Calculated properties

Within HSE06@PBE, Na3AsS4 [I-43m] is found to have a calculated band gap E_g of 2.5 eV.

Within r2SCAN, ordered Sc₀.₅In₀.₅N [Cm] is found to have a calculated band gap E_g of 1.8 eV.

Within rev-vdW-DF2, ordered WS₀.₅Se₁.₅ [P2₁/m] is found to have a calculated band gap E_g of 0.9 eV.

BaBiO3 [P21/c] (on the lattice of SrBiO3) was studied in PBEsol (remark: doubtful: the gap is so narrow that the bands may be crossed or inverted), where its calculated band gap E_g equals 0.0 eV.